- isolated K⁰–Hg⁰ atom pair, collision: head-on, energy: CM frame, electronic state: lowest found: scalar-relativistic LDA (remark: not checked against measurements) apsis of the collision at 1 eV 2.434 Å, apsis of the collision at 3 eV 2.131 Å, apsis of the collision at 10 eV 1.753 Å, apsis of the collision at 30 eV 1.436 Å, apsis of the collision at 100 eV 1.122 Å, apsis of the collision at 300 eV 0.868 Å